DFT results

formula, case, functional, remark, A_iso(⁶⁹Ga) [MHz], dipolar hyperfine coupling T(⁶⁹Ga) (A∥ = A_iso + 2T) [MHz]
gallium mononitride (GaN), "V_N–Mn_Ga complex, charge -1, spin 2, about C1 symmetry, nucleus: Ga with 3 N at 1.97 to 2.02 Å, 2.76 Å from the atom with the most spin", DD-PBE0 on HSE06 geometries, may be spin-contaminated; the isotropic part lacks core polarization, -366, -10.3